According to PBE+rVV10L, a neutral N interstitial in GaAl5N3As3 in P3m1 (48-atom cell, from the pure elements) (remark: doubtful: it includes the strain energy of another functional's geometry) has a ΔE_f of 2.16 eV.